ωB97M-V//ωB97X-D3(BJ) run on gaseous CoH(iPr-amd)⁺, quintet, cation of: (N,N'-diisopropylacetamidinato)hydridocobalt (remark: the triplet is spin-contaminated, so the true gap may differ much; a ground state's spin is unsure) finished: ΔE(quintet → triplet) excluding zero-point energy = 0.10 eV